Simulation summary

Formula & Symmetry & System & Functional & Remark & Result \\
\hline
rhombohedral ZnInGaO$_4$ (indium gallium zinc oxide) & R3m & Y-on-Zn substitution (YZn), ordered model, q = +1, n$_{def}$ = 1×10²⁰ cm⁻³, without phonon-carrier scattering & HSE06 (partly with r2SCAN force constants) + T-matrix and Boltzmann transport & the same calculation in r2SCAN missed its lab check on dopants that give free carriers; the real, disordered material conducts heat much less well & average inverse relaxation time for phonon-defect scattering at 0.5 THz (mass term only) 0.00063 ns⁻¹; average inverse relaxation time for phonon-defect scattering at 1 THz (mass term only) 0.011 ns⁻¹; average inverse relaxation time for phonon-defect scattering at 1.5 THz (mass term only) 0.067 ns⁻¹; average inverse relaxation time for phonon-defect scattering at 2 THz (mass term only) 0.31 ns⁻¹; average inverse relaxation time for phonon-defect scattering at 3 THz (mass term only) 4.4 ns⁻¹; average inverse relaxation time for phonon-defect scattering at 4 THz (mass term only) 14 ns⁻¹ \\
gas-phase ion-pair formation e⁻ + Li(dmae) → Li⁺ + dmae⁻ + e⁻ & - & dmae: 2-dimethylaminoethoxo & ωB97M-V//ωB97X-D3(BJ) & not checked against measurements & thermodynamic threshold energy at 0 K 7.88 eV \\
monoclinic hafnium oxide & - & Sn–vacancy complex (SnHf–VO), charge 0, on the O site with 3 Hf at 2.04 to 2.14 Å, atom: Hf with 6 O at 2.02 to 2.16 Å, 2.2 Å from the defect & HSE06 ΔSCF on r2SCAN geometries & such values missed their lab check, which had only other elements; the frozen core may make Hf's shifts 10 to 20% too large & Hf 4f core-level shift relative to the perfect crystal 0.24 eV \\
clean ruthenium (0001) surface & - & reaction [C4H9S]* + TiCl4 → Cl* + [C4H9S]TiCl3 at a full inhibitor layer of butanethiol (bound by BuSH → C4H9S* + ½ H2; 5.7 per nm²), 1.57 nm² surface unit cell, gas-phase pressure of 10 Pa & transition-state theory on rev-vdW-DF2//r2SCAN+rVV10 & not checked against measurements; from a constrained structure, not a true saddle; the top may be a constrained point on the way into the layer; with estimated vibrations & activation energy for reaction out of the adsorbed state from the Arrhenius equation at 250 °C 2.81 eV; log10[k(250 °C)/s⁻¹] for the adsorbed precursor state reacting -15.0; log10 γ (γ = reaction probability per collision) at 250 °C -26.6 \\